We ran DFT-HSE06 on C on O's site next to Zr on Hf's site in monoclinic HfO2 in P21/c (charge -1, spin 1/2, on the O site with 4 Hf at a mean 2.20 Å, about C1 symmetry, nucleus: Hf with 6 O at 2.08 to 2.24 Å and 1 C at 2.21 Å, 2.21 Å from the atom with the most spin) (remark: this charge is never the stable one) and found that its spin-up minus spin-down electron count in the atom's Voronoi cell is -0.002 electrons, its PAW-sphere s spin population of the atom is -0.001 electrons, its p contribution to the site's PAW-sphere spin magnetisation is -0.001 electrons and its d-orbital spin population in the atom's PAW sphere is -0.004 electrons.